First-principles data

Within HSE06+rVV10 on r2SCAN+rVV10 geometries, single Li atom on a pristine 2D GaS sheet, one monolayer thick and freestanding (where it lands, in a periodic sheet of 64 atoms) (remark: the spin state depends on the k-mesh) is found to have a highest filled level relative to the vacuum (on the atom's side) of -3.37 eV and a lowest empty level relative to the vacuum (on the atom's side) of -3.10 eV. Within HSE06 hybrid DFT, Cl on a lattice site in diamond (carbon) (charge -2, spin 1/2, about Cs symmetry, nucleus: C with 4 C at 1.53 to 1.59 Å, 4.56 Å from the atom with the most spin) is found to have an isotropic ¹³C hyperfine coupling a of 25.1 MHz, an axial ¹³C hyperfine coupling b (A∥ = a + 2b) of 0.46 MHz, a net spin on the atom (in its Voronoi cell) of 0.011 electrons, a net s spin on the atom (in its PAW sphere) of 0.003 electrons and a net p spin on the atom (in its PAW sphere) of 0.001 electrons. Within optB88-vdW//r2SCAN+rVV10, the reaction O-H* + hexyne → O-(hexyne·H)* (hexyne = 3-hexyne) on amorphous MoO3 with 4.1 OH/nm² (model of the native oxide on Mo) (1.46 nm² cell) (remark: not checked against measurements; a structure isn't fully relaxed; one patch of a glass that a learned potential made) is found to have a reaction energy (from the separated reactants to the adsorbed products, with the surface annealed) of -1.90 eV. The reaction O-H* + MoO2Cl2 → O-MoO2Cl* + HCl at a full inhibitor layer of bis(dimethylamino)dimethylsilane (bound by SiMe2(NMe2)2 + H* → SiC4H12N* + C2H7N; 3.1 per nm²) on a-Ta2O5 (4.7 OH/nm²) (1.27 nm² cell) was studied in r2SCAN+rVV10 (remark: an unconfirmed saddle; one patch of a glass that a learned potential made; the slab has a lower form), where its Bader charge of the reacting O atom at the transition state equals -1.13 e, its Bader charge of the reacting H atom at the transition state equals 0.49 e, its Bader charge of the reacting Mo atom at the transition state equals 2.58 e and its Bader charge of the reacting Cl atom at the transition state equals -0.55 e. Within ωB97M-V//ωB97X-D3(BJ), the gas-phase ion-pair formation e⁻ + AlMe(OEt) → AlMe⁺ + OEt⁻ + e⁻ (remark: not checked against measurements) is found to have a thermochemical threshold energy at 0 K of 9.35 eV. Within r2SCAN on HSE06 geometries, O on C's site next to a vacancy of Si in 4H-SiC [P63mc] (4H polytype, charge +1, spin 3/2, on the hexagonal site of C and the quasi-cubic site of Si, about Cs symmetry, nucleus: Si with 4 C at 1.84 to 1.89 Å, 1.84 Å from the atom with the most spin, mean of 3 alike) (remark: a state with opposed spins is lower; not HSE06's ground state; the isotropic part lacks core polarization) is found to have an isotropic ²⁹Si hyperfine coupling a of 11.4 MHz and an axial ²⁹Si hyperfine coupling b (A∥ = a + 2b) of 0.08 MHz. the gas-phase dissociation GeMe(SiH3) → Ge(SiH3) + CH3 was studied in ωB97M-V//ωB97X-D3(BJ) (remark: not checked against measurements), where its bond dissociation energy at 0 K equals 2.65 eV. The reaction SiHCl* → Si* + HCl(g) (elimination from an adsorbed fragment; the group's Cl leaves with one of its own H atoms) bridging the two atoms of one dimer (Si and Si) on otherwise adsorbate-free Si(001)-(2×1) (2.36 nm² cell) was studied in r2SCAN+rVV10 (remark: not checked against measurements; its electronic state is in doubt; the path was followed in a higher electronic state; the products lie above the transition state; the saddle covers only part of the step), where its activation barrier equals 0.84 eV. Within PBE0-D3(BJ) on r2SCAN+rVV10 geometries, one Xe atom in methyl-terminated OSG (SiCOH) with Me/Si ≈ 0.67 (Si27C18O45H54 cell) (at one cell's bottleneck, centred 1.54 Å from the nearest atom of the undisturbed glass, closest contact Xe to H 2.90 Å) (remark: not checked against measurements; the glass is a bond-switching model) is found to have a barrier to permeation (highest point of the easiest path through the glass, relative to the free gas) of 0.88 eV and a barrier to diffusion (highest point of the easiest path through the glass, relative to the lowest site) of 0.97 eV. an excess Cu atom in BPSG with B:P:Si = 3:2:14 (charge +1, Fermi level at mid-gap, mean over cells' lowest sites) was studied in r2SCAN+rVV10 on r2SCAN geometries (remark: not checked against measurements; the glass is a bond-switching model), where its solution energy (against bulk Cu) equals 1.14 eV and its solution energy (against a free Cu atom) equals -3.00 eV. Within RPBE, intergranular diffusion of H along the Σ5 (310)[001] symmetrical tilt boundary in fcc Rh (remark: the same calculation in r2SCAN missed its lab check) is found to have an activation energy including any defect formation (along [001]) of 0.14 eV, an activation energy including any defect formation (along [1-30]) of 0.09 eV, an activation energy in the easiest direction minus the bulk's of -0.28 eV and an activation energy in the easiest direction minus the bulk's, plus the segregation energy of -0.57 eV. Within LAK on r2SCAN geometries, SiGe (F-43m) with Bi on 6.25% of the Ge sites (1.5×10²¹ cm⁻³) (ordered alloy, periodic array of neutral dopants, at the undoped r2SCAN lattice, no spin-orbit coupling) (remark: the same calculation in HSE06 missed its lab check) is found to have an optical effective mass (undoped host with as many electrons in rigid bands) of 0.406 m_e and a unscreened plasma energy (undoped host with as many electrons in rigid bands) of 2.23 eV. Within HSE06 at r2SCAN's lattice, F on O's site next to N on O's site in Si2N2O [Cmc21] (charge 0, Cs symmetry, local vibrational mode: the highest of 2, an asymmetric Si-N-Si stretch) (remark: its lab check passed, but had no case like this) is found to have a harmonic wavenumber of 1344 cm-1. Within r2SCAN+rVV10, B1-phase Al0.75Sc0.25N with B occupying 4.17% of cation sites (stress-free, one quasi-random Al34Sc12B2N48 cell) (remark: this method missed its lab check) is found to have an energy relative to the wurtzite phase of 165.1 meV per formula unit. Within ωB97M-V/SMD//B3LYP-D4, the second transition state in the aqueous cleavage of the Sn-O bond of Sn(OH)3-OGa(OH)2(H2O) (a cluster model of an oxide of In, Ga, Zn or Sn, such as IGZO or ITO) by H3PO4 (3 further explicit waters, etchant at 1 mol/L, a path on which the metal first binds the new group; at this point: 2 H transfers) is found to have a Sn-O Wiberg bond order (bond to the leaving group) of 0.43, an intrinsic atomic orbital charge on the central Sn of 1.96 e and an intrinsic atomic orbital charge on the leaving O of -0.84 e. the gas-phase reaction Co(EtCp)2 + HF → Co(EtCp)F + EtCpH was studied in transition-state theory on PBE0-D3(BJ) (remark: not checked against measurements; a ground state's spin is unsure; the products need a change of spin; the barrier from the reactants' complex may be much higher), where its log10 of the rate per molecule in s⁻¹ under 100 Pa of the co-reactant (200 °C) equals -5.2, its log10 of the rate per molecule in s⁻¹ under 100 Pa of the co-reactant (300 °C) equals -3.8 and its log10 of the rate per molecule in s⁻¹ under 100 Pa of the co-reactant (400 °C) equals -2.8.